{"compound": "H interstitial in an amorphous In-Ga mixed oxide (In:Ga = 3:1 by moles of metal)", "system": "simulation cell of 180 atoms, sample ID 8", "method": "DD-PBE0 + transition-state theory with r²SCAN prefactors", "remark": "a learned potential made the glass; the activation energy is too high, to judge by measurements", "activation energy of the defect diffusion coefficient, charge +1, 100–400 °C [eV]": 1.50, "log10 of the Arrhenius prefactor of the diffusivity in cm²/s for charge +1 between 100 and 400 °C": -1.6}
{"compound": "Ti-substituted Pca2₁ HfO2, 6.25% of cation sites", "system": "biaxially strained (0%) (111) film, single Hf30Ti2O64 SQS, coherent polarization reversal, O-crossing path through Pbcm (cation planes traversed)", "method": "PBEsol", "remark": "the same calculation in r2SCAN+rVV10 missed its lab check; real films switch at far lower fields", "homogeneous-switching coercive field from the path's steepest slope, forward [MV/cm]": 17.1, "intrinsic coercive field for backward switching, from the steepest slope of the energy path [MV/cm]": 17.6}
{"compound": "otherwise clean Si(001)-2×1", "system": "reaction Al(CH3)2* → AlCH3* + CH3* (decomposition of an adsorbed fragment; the group's CH3 moves to a surface Si atom that is three or more bonds from its site, and its Al atom bonds to a surface Si atom that is two bonds from its site) at the two atoms of one dimer (Si-Al(CH3)2 and Si-CH3), 2.36 nm² cell", "method": "r²SCAN+rVV10", "remark": "not checked against measurements; a state with two lone dangling bonds may have a lower, spin-polarized form; the surface rearranged as it relaxed", "E_rxn [eV]": -1.13}
{"compound": "process PCl5(g) + e⁻ → PCl4(g) + Cl⁺(g) + 2e⁻", "method": "ωB97M-V//ωB97X-D3(BJ)", "remark": "not checked against measurements", "thermochemical threshold E_th(0 K) [eV]": 15.36}
{"compound": "an isolated pair of neutral V and Lu atoms", "system": "lowest electronic state found, the interaction energy over the bare nuclei's repulsion", "method": "scalar-relativistic r²SCAN", "remark": "not checked against measurements; r2SCAN's free V atom has a configuration that isn't the lowest in CCSD(T)", "interatomic screening function at 1 Å separation": 0.00519, "interatomic screening function at 1.1 Å separation": 0.00350, "interatomic screening function at 1.2 Å separation": 0.00236, "interatomic screening function at 1.3 Å separation": 0.00156, "interatomic screening function at 1.4 Å separation": 0.000997, "interatomic screening function at 1.5 Å separation": 0.000616}
{"compound": "H2O adsorption on the bare alpha-quartz SiO2(0001) slab capped by siloxane bridges", "system": "adsorbed without dissociation, 0.70/nm²", "method": "ωB97M-V//r²SCAN+rVV10", "remark": "not checked against measurements", "energy of adsorption, negative when adsorption is favorable [eV]": -0.19}
{"compound": "amorphous In-Ga-Zn oxide (In:Ga:Zn = 1:3:2)", "system": "O vacancy (charge +1; the missing O was bonded to 2 Ga and 1 Zn; nearest metals Ga at 1.6 Å, Zn at 1.9 Å, Ga at 2.5 Å, Ga at 3.0 Å and In at 3.5 Å)", "method": "HSE06", "remark": "not checked against measurements; a learned potential made the glass; it may ionize in a larger cell", "E(q) − [E(q+1) + E(q−1)]/2 (positive means charge state q is never stable) [eV]": 0.31}
{"compound": "a free-standing (010) film of 6 cation layers cut from polar orthorhombic (Pca21) ZrO2", "system": "polar axis c, with 1 × (O replaced by 2 F) on each face per 27 Å² cell", "method": "r²SCAN+rVV10", "remark": "not checked against measurements", "average surface M–O_4c bond length [Å]": 2.21, "avg. Bader charge of surface O (CN = 4) [e]": -1.36}
{"compound": "solid C8H24O12Si8 (SMILES C[Si]12O[Si]3(C)O[Si]4(C)O[Si](C)(O1)O[Si]1(C)O[Si](C)(O2)O[Si](C)(O3)O[Si](C)(O4)O1)", "system": "crystalline molecular solid, R-3 symmetry, primitive-cell Z = 1", "method": "rev-vdW-DF2", "mean bond length ⟨d(Si–O)⟩ [Å]": 1.641, "mean bond length ⟨d(Si–C)⟩ [Å]": 1.843, "minimum intermolecular Si–H distance [Å]": 3.09, "minimum intermolecular Si–C distance [Å]": 3.87, "minimum intermolecular O–H distance [Å]": 2.67}
{"compound": "isolated neutral V–Tl diatomic system", "system": "lowest-lying state found, rV(r)/(Z_1Z_2) in atomic units", "method": "scalar-relativistic r²SCAN", "remark": "not checked against measurements; r2SCAN's free V atom has a configuration that isn't the lowest in CCSD(T); lacks spin-orbit coupling, which matters here", "interatomic screening function at 1.6 Å separation": 0.000958, "interatomic screening function at 1.8 Å separation": 0.000435, "interatomic screening function at 2 Å separation": 0.000141, "interatomic screening function at 2.2 Å separation": -1.79e-05, "interatomic screening function at 2.4 Å separation": -9.69e-05}
{"compound": "CO2* dissociation to CO* + O* at the (211) surface of iridium", "method": "harmonic transition-state theory on r²SCAN+rVV10//rev-vdW-DF2", "remark": "the same calculation in rev-vdW-DF2 missed its lab check on barriers", "base-10 logarithm of the forward reaction rate constant in s⁻¹ at 200 °C": 8.4, "base-10 logarithm of the forward reaction rate constant in s⁻¹ at 300 °C": 9.1, "base-10 logarithm of the forward reaction rate constant in s⁻¹ at 400 °C": 9.6, "log10 of the reverse rate coefficient in s⁻¹ per surface site at 300 °C, for unit coverages of the reacting species": -3.6, "log10 of the reactive sticking coefficient at 300 °C": -0.2}
{"compound": "Ce-substituted Pca2₁ Hf0.5Zr0.5O2, 6.25% of cation sites", "system": "(111) layer under equibiaxial strain of 0%, one Hf15Zr15Ce2O64 special quasi-random cell, domain-wall-free polarization reversal through the tetragonal phase", "method": "PBEsol", "remark": "the same calculation in r2SCAN+rVV10 missed its lab check; real films switch at far lower fields", "homogeneous-switching coercive field from the path's steepest slope, forward [MV/cm]": 11.5, "intrinsic coercive field for backward switching, from the steepest slope of the energy path [MV/cm]": 11.5}